When potassium zirconate [Pnma] (300 K) is calculated with r²SCAN, the lattice heat conductivity is 2.0 W/(m·K), the isotopically pure lattice thermal conductivity is 2.0 W/(m·K), the polycrystalline lattice thermal conductivity (100 nm grain size) is 1.8 W/(m·K), the thermal diffusivity due to phonons is 1.0 mm²/s, the isochoric volumetric heat capacity is 1.96 MJ/(m³ K) and the heat-capacity-weighted anharmonic linewidth-to-frequency ratio in percent is 4.8.
We ran r2SCAN+U on Ba2Ni(OH)6 [P21/c] and found that its phonon free energy Fph(50 K) is 151 meV per atom, its phonon free energy Fph(100 K) is 150 meV per atom, its phonon free energy Fph(200 K) is 140 meV per atom, its phonon free energy Fph(298 K) is 124 meV per atom, its phonon free energy Fph(600 K) is 45 meV per atom and its phonon free energy Fph(1000 K) is -108 meV per atom.